Simulation summary

* hexagonal Sc5Ge3 (scandium germanide) (P6_3/mcm, hexagonal), point defect W_{Sc} (8-fold site), 1/20 substitution: r2SCAN meta-GGA lattice parameter along the a axis 7.930 Å, lattice constant c 5.811 Å, average of the 8 shortest interatomic distances from the doping site 2.776 Å, change in average atomic volume -1.972 %
* (010)-oriented orthorhombic strontium zincate surface (Pna2_1, orthorhombic), 10.8 Å thick layer: HSE06 hybrid DFT electron affinity χ 1.48 eV